melt-quenched amorphous InGaZnO₄ (quench rate 270 K/ps), In atom (bonded to 6 O; 3.88 Å from the defect) at an O vacancy (charge +2; the missing O was bonded to 1 In, 1 Ga and 1 Zn; nearest metals In at 2.6 Å, Zn at 2.7 Å, Zn at 2.8 Å, Ga at 2.9 Å and In at 3.1 Å) by r2SCAN (remark: such values missed their lab check, which had only other elements; a learned potential made the glass; includes a lasting rearrangement of the glass) => ¹¹⁵In nuclear quadrupole coupling constant (C_Q) 245 MHz, quadrupolar asymmetry 0.39